formula & symmetry & system & method & remark & result \\
\hline
reaction MoO$_{2}$Cl$_{2}$* → MoO$_{2}$Cl* + Cl* on Si-terminated Mo$_{3}$Si(110) precovered with 7.4 CH$_{3}$ per nm² & - & periodic surface cell of 1.35 square nanometres & rev-vdW-DF2 & the layer has a lower arrangement that the search missed; the saddle has no imaginary mode on a rigid slab; the surface itself rearranges; the layer rearranges into a higher form than its reference, and a lower one may exist & Mo-Cl distance in the transition state (breaking bond) 3.81 Å; net Bader charge on the adsorbate in the transition state -2.97 e; zero-point correction to the forward barrier -0.01 eV \\
cubic InP & F$\bar{4}$3m & carbon substitutional on phosphorus complexed with a cadmium substitutional on indium (C$_{\mathrm{P}}$–Cd$_{\mathrm{In}}$), charge -1, C3v symmetry, local vibrational mode: the 2nd highest of 2 & r2SCAN & may depend on the cell's size and k-points; may lie within the host's longitudinal optical band & share of the mode's kinetic energy (on the defect's C) 0.46; angle of the motion from a ⟨111⟩ direction (for the defect's C) 0 degrees \\
Pt atom inserted into amorphous Ti$_{38}$B$_{25}$N$_{37}$ & - & seeded in the largest open-volume sites and relaxed, site-averaged & r2SCAN & not checked against measurements; a learned potential made the glass & solution energy (against bulk Pt) 0.50 eV \\
SiCO glass without hydrogen (carbon content 9 at.%, represented by Si$_{42}$C$_{10}$O$_{64}$) & - & reaction Si-C + CH3OH → Si-OCH3 + H-C of one molecule with one Si-C bond, for a single site chosen for its low-energy transition state, bond length 1.94 Å, the Si under attack bound to 3 O and 1 C and the departing C to 4 Si, Si–C–Si angles to the bond 106°, 110° and 114° & r²SCAN+rVV10 & not checked against measurements; the glass is a bond-switching model & energy of the molecule beside the bond before it reacts (relative to the free gas and the empty glass) -0.74 eV \\
gaseous Rh(thd)(CO)2 & - & name: dicarbonyl(2,2,6,6-tetramethyl-3,5-heptanedionato)rhodium & binary-encounter-Bethe (BEB) theory on Hartree-Fock orbitals with an ωB97M-V threshold & not checked against measurements & total electron-impact ionization cross section at 10 eV 0.387 Å² \\
adsorbate-free Al(111) surface & - & ordered monolayer of the phosphonic acid C12H27O3P (R-PO(OH)2 → RPO3H* + ½ H2, R = dodecyl), molecules packed at 4.15 per nm², 2 to a cell & r²SCAN+rVV10 on rev-vdW-DF2 geometries & this kind of calculation missed its lab check; such changes were mostly too negative; a thicker slab binds a little more weakly & change in work function on coating -1.79 eV \\
atomic Rh adsorbed on Rh(100) & - & - & RPBE//rev-vdW-DF2 & the same calculation in rev-vdW-DF2 missed its lab check & formation energy (against Rh(s)) 0.67 eV \\
the gas-phase abstraction Si(CH3)3(N(CH3)2) + NH2 → Si(CH3)3(N(CH2)(CH3)) + NH3 & - & - & PW6B95-D3(BJ)//ωB97X-D3(BJ) & the same calculation in ωB97M-V missed its lab check on activation energies & activation enthalpy at 298 K (from separated reactants, doublet path) -3.1 kJ/mol \\